DFT results

According to PET-OMAD-S (machine-learned potential), chalcopyrite GeSb2Zn [I-42d, #122] has a heat of formation of 0.02 eV/atom.
At the DFT (LDA) level, Ga3Al4As7 (gallium aluminum arsenide) [I-4m2, #119] shows an orientationally averaged effective hole mass (harmonic average) of 0.156 m_e.